Q: What does DFT (r2SCAN) give for the B_Ge defect in hexagonal GeO₂ (charge -1, atom: O with 1 B at 1.48 Å and 1 Ge at 1.72 Å, 1.5 Å from the defect)?
A: The ground-state Bader charge of O is -1.38 e and the defect-induced change in the Bader charge on oxygen is -0.12 e.